RPBE on r²SCAN+rVV10 geometries gives a ferroelectric o-phase (Pca21) Hf0.5Zr0.5O2 (001) layer between two grounded Ti-terminated TiN (111) contacts (8 cation planes thick, ordered alloy, rock-salt TiN strained to fit the film, single domain, polarization counted from cubic fluorite, with Al in place of all the outermost cations and 1/2 O removed for each outermost cation at its top interface, polarized toward the top interface) (remark: not checked against measurements; an interface reacted) an out-of-plane electric field in the film (negative if it opposes the polarization) of -1.5 MV/cm.
r²SCAN+rVV10 predicts that a polar Pca2_1 Hf0.5Zr0.5O2(001) slab between the (110) faces of two tungsten electrodes shorted together (8 cation planes thick, ordered alloy, bcc W strained to fit the film, abrupt single-domain model, polarization counted from cubic fluorite, with Zr in place of all the outermost cations at its top interface, polarized away from the top interface) (remark: not checked against measurements) has an out-of-plane electric field in the film (negative if it opposes the polarization) of 2.5 MV/cm.
RPBE on r²SCAN+rVV10 geometries predicts that a shorted capacitor of wurtzite ZnO (0001) between Re(0001) electrodes (8 cation planes thick, hcp Re strained to fit the film, single domain) (remark: not checked against measurements; an interface reacted; a band edge is near the Fermi level in r2SCAN+rVV10, so carriers may spill into the film) has an out-of-plane electric field in the film (negative if it opposes the polarization) of 4.2 MV/cm.
r²SCAN+rVV10 gives a shorted capacitor of wurtzite Zn0.67Mg0.33O (0001) between B-ended ZrB2(0001) electrodes (8 cation planes thick, ordered alloy with zigzag chains of the rarer cation, AlB2-type ZrB2 strained to fit the film, abrupt single-domain model) (remark: not checked against measurements; carriers spilled into the film in r2SCAN+rVV10, so barriers and fields reflect a pinned band edge, not the interface) an out-of-plane electric field in the film (negative if it opposes the polarization) of 12.7 MV/cm.
TASK on r²SCAN+rVV10 geometries predicts that ferroelectric orthorhombic (Pca2_1) Hf0.5Zr0.5O2(111) sandwiched between short-circuited Ir(111) electrodes (6 cation planes thick, ordered alloy, fcc Ir strained to fit the film, abrupt single-domain model, polarization counted from cubic fluorite, with 1/2 H added for each outermost cation at its top interface, polarized away from the top interface) (remark: not checked against measurements) has an out-of-plane electric field in the film (negative if it opposes the polarization) of 0.4 MV/cm.
r²SCAN+rVV10 gives a shorted capacitor of polar (Pca21) HfO2 (111) between Ru(0001) electrodes (8 cation planes thick, hcp Ru strained to fit the film, abrupt single-domain model, polarization counted from cubic fluorite) (remark: not checked against measurements) an out-of-plane electric field in the film (negative if it opposes the polarization) of 1.2 MV/cm.
r²SCAN+rVV10 gives ferroelectric orthorhombic (Pca2_1) Hf0.5Zr0.5O2(111) sandwiched between short-circuited Pt(111) electrodes (6 cation planes thick, ordered alloy, fcc Pt strained to fit the film, abrupt single-domain model, polarization counted from cubic fluorite, with 1/2 N added for each outermost cation at its top interface, polarized away from the top interface) (remark: not checked against measurements; an electrode reconstructed) an out-of-plane electric field in the film (negative if it opposes the polarization) of -2.9 MV/cm.
LDA on r²SCAN+rVV10 geometries predicts that a polar Pca2_1 Hf0.5Zr0.5O2(001) slab between the (110) faces of two molybdenum electrodes shorted together (8 cation planes thick, ordered alloy, bcc Mo strained to fit the film, abrupt single-domain model, polarization counted from cubic fluorite, with Mo in place of all the outermost cations and 1 O added for each outermost cation at its top interface, polarized toward the top interface) (remark: not checked against measurements) has an out-of-plane electric field in the film (negative if it opposes the polarization) of 3.5 MV/cm.